compound & system & theory & remark & ΔE$_{sw}$ (switching barrier) [meV per formula unit] & energy of the switched state referenced to the as-built state, dopants staying on the same sites [meV per formula unit] & c-axis spontaneous polarization, half the polarization change on switching [μC cm⁻²] \\
\hline
polar orthorhombic (Pca21) Hf0.5Zr0.5O2 with Ta on 6.25% of the cation sites and N on 3.12% of the anion sites & stress-free, one quasi-random Hf15Zr15Ta2O62N2 cell, uniform polarization reversal through the tetragonal structure & DFT-LDA & not checked against measurements & 57.3 & -1.0 & 56.6 \\